First-principles data

When Mg3GeS2Se2 [Cmmm, no. 65] is calculated with DFT (r2SCAN), the heat of formation is -1.2 eV atom⁻¹.
When SmCoSi [P4/nmm, no. 129] is calculated with mBEEF (remark: doubtful: it includes the strain energy of another functional's geometry), the heat of formation is -0.5 eV atom⁻¹.
When Zr6AlGa2N3 [C2/m, no. 12] is calculated with GAM (remark: doubtful: it includes the strain energy of another functional's geometry), the heat of formation is -0.7 eV atom⁻¹.
We ran DFT (LDA) on Hf6NiGa2 [P-62m, no. 189] (remark: doubtful: it includes the strain energy of another functional's geometry) and found that its heat of formation is -0.4 eV atom⁻¹.